{"compound": "PdTe2", "space_group": "P-3m1", "system": "Sb substituting for Pd, 1 in 9", "method": "GGA-PBEsol", "remark": "doubtful", "density of states within about 0.4 eV of the Fermi level [states/eV per atom]": 0.441}
{"compound": "ordered Hf0.5Zr0.5Cr2", "space_group": "F-43m, cubic", "method": "BLYP", "density of states within about 0.4 eV of the Fermi level [states/eV per atom]": 0.901}
{"compound": "CdSnBi2 intermetallic", "space_group": "I-42d, tetragonal", "method": "SOGGA", "density of states within about 0.4 eV of the Fermi level [states/eV per atom]": 0.204}
{"compound": "Ti4MoC4N", "space_group": "R-3m, rhombohedral", "system": "Mo-site Bi (BiMo), 1 in 4", "method": "LDA", "density of states within about 0.4 eV of the Fermi level [states/eV per atom]": 0.341}
{"compound": "VIr7 intermetallic", "space_group": "Fm-3m, cubic", "method": "GGA-PBEsol", "density of states within about 0.4 eV of the Fermi level [states/eV per atom]": 0.787}
{"compound": "LaRuRhAs2 (lanthanum ruthenium rhodium arsenide)", "space_group": "I-4m2, tetragonal", "system": "neutral Rh-on-La antisite (RhLa), 25-atom cell", "method": "GGA-PBEsol", "density of states within about 0.4 eV of the Fermi level [states/eV per atom]": 0.523}
{"compound": "CoNi5Si6 (cobalt nickel silicide)", "space_group": "Pmm2, orthorhombic", "system": "neutral Ni-on-Co antisite (NiCo), 48-atom cell", "method": "r2SCAN+rVV10", "density of states within about 0.4 eV of the Fermi level [states/eV per atom]": 0.239}
{"compound": "Mg4LaCu", "space_group": "P-62m", "method": "LDA", "density of states within about 0.4 eV of the Fermi level [states/eV per atom]": 0.606}
{"compound": "TiRhAs (titanium rhodium arsenide)", "space_group": "P31m, trigonal", "method": "vdW-DF-cx", "density of states within about 0.4 eV of the Fermi level [states/eV per atom]": 0.749}
{"compound": "TaW2Mo2Si10 (tantalum tungsten molybdenum silicide)", "space_group": "I4/mmm, tetragonal", "method": "optB88-vdW", "density of states within about 0.4 eV of the Fermi level [states/eV per atom]": 0.188}
{"compound": "In6P2As3Sb", "space_group": "P2/m", "system": "neutral P vacancy, 24-atom cell", "method": "r²SCAN", "density of states within about 0.4 eV of the Fermi level [states/eV per atom]": 0.321}
{"compound": "ordered VMoGe1.5Si2.5", "space_group": "Amm2, orthorhombic", "method": "GGA-PBEsol", "density of states within about 0.4 eV of the Fermi level [states/eV per atom]": 0.358}
{"compound": "Y3Ag2Al intermetallic", "space_group": "P-3m1, trigonal", "method": "HSE", "density of states within about 0.4 eV of the Fermi level [states/eV per atom]": 0.577}
{"compound": "ordered YCdAl0.25Ga0.75", "space_group": "Imm2, orthorhombic", "method": "BEEF-vdW", "density of states within about 0.4 eV of the Fermi level [states/eV per atom]": 0.572}
{"compound": "NbVGe2Sb2", "space_group": "P4mm, tetragonal", "system": "Nb-site Ti (Ti_Nb), 1 in 4", "method": "r²SCAN", "density of states within about 0.4 eV of the Fermi level [states/eV per atom]": 0.314}
{"compound": "MoPd6Al intermetallic", "space_group": "P4/mmm, tetragonal", "system": "Al-site Sn (SnAl), 1 in 4", "method": "GGA-PBEsol", "density of states within about 0.4 eV of the Fermi level [states/eV per atom]": 0.705, "spin polarisation near the Fermi level [%]": 12.69, "largest spin moment on one atom [μB]": 0.454}
{"compound": "Ag2CuTiS4 (silver copper titanium sulfide)", "space_group": "I-42m, tetragonal", "system": "neutral Ag monovacancy (VAg), 40-atom cell", "method": "SOGGA", "remark": "doubtful: the average over energy may be far from the value at the Fermi level itself, and can even change the other way", "density of states within about 0.4 eV of the Fermi level [states/eV per atom]": 0.601}
{"compound": "Y2AgGa9", "space_group": "P4/mmm", "method": "r²SCAN", "density of states within about 0.4 eV of the Fermi level [states/eV per atom]": 0.279}
{"compound": "Nb6CS7", "space_group": "Pm, monoclinic", "system": "far pair", "method": "GGA-PBEsol", "density of states within about 0.4 eV of the Fermi level [states/eV per atom]": 0.433}
{"compound": "ZrAuCu2Ni2 intermetallic", "space_group": "Imm2, orthorhombic", "method": "LAK", "remark": "doubtful: the average over energy may be far from the value at the Fermi level itself, and can even change the other way", "density of states within about 0.4 eV of the Fermi level [states/eV per atom]": 0.530}
{"compound": "Sr3Cu2Fe2As4 (strontium copper iron arsenide)", "space_group": "P-3m1, trigonal", "system": "neutral Fe-on-Cu antisite (FeCu), 33-atom cell", "method": "r²SCAN", "remark": "doubtful: the run may have ended in a false, metastable or unconverged electronic or spin state", "density of states within about 0.4 eV of the Fermi level [states/eV per atom]": 0.409, "spin polarisation near the Fermi level [%]": -35.55}
{"compound": "AlB2-type tantalum diboride", "space_group": "P6/mmm, hexagonal", "method": "AM05", "density of states within about 0.4 eV of the Fermi level [states/eV per atom]": 0.312}
{"compound": "TaSn2SSe5", "space_group": "P3m1, trigonal", "method": "HSE06+D3(BJ)", "density of states within about 0.4 eV of the Fermi level [states/eV per atom]": 0.196}
{"compound": "Sr2Pt3InGe4 (strontium platinum indium germanide)", "space_group": "P-4m2, tetragonal", "system": "neutral Pt monovacancy (VPt) (5-fold site), 30-atom cell", "method": "r²SCAN", "density of states within about 0.4 eV of the Fermi level [states/eV per atom]": 0.394}